Calculated properties

## bare NiSi(010), in the setting Pnma, whose b is the shortest axis, surface Ni atom (bonded to 4 Si, and to C of the adsorbate; level with the adsorbate-free surface's top heavy atom) beside reacted acetic acid (split into C2H3O (on Ni and Si) and OH (on Si)), coverage 0.89 per nm²
PBEsol ΔSCF on r2SCAN+rVV10 geometries results
remark: its lab check passed, but had no case like this; the thin slab distorts; the surface is metastable, as it has a lower form; other products may be lower
Ni 2p3/2 relative binding energy (substrate line set to zero): -0.75 eV